Computed values

According to r²SCAN, CaNi4Ir (#65) has a principal component of the electric field gradient at the iridium site of -18.1 ×10²¹ V/m² and an EFG asymmetry (Ir) of 0.58.
At the r²SCAN+SOC level, p-type transport in paraguanajuatite (Bi2Se3) (remark: The undoped crystal's own electrons and holes change the coefficient by 10 μV/K or more up to 10¹⁸ per cm³ at 300 K, up to 10¹⁹ at 600 K and up to 10²⁰ at 900 K, and the second set's often at heavier doping and lower temperature too. Those values, of which some even have their sign reversed, hang on the gap, and on giving electrons and holes the same relaxation time. r2SCAN usually makes a gap too narrow. HSE06 gives these bands a gap of 0.09 eV) shows a Seebeck coefficient (1e+18 cm⁻³ doping, 600 K) of -12 μV/K.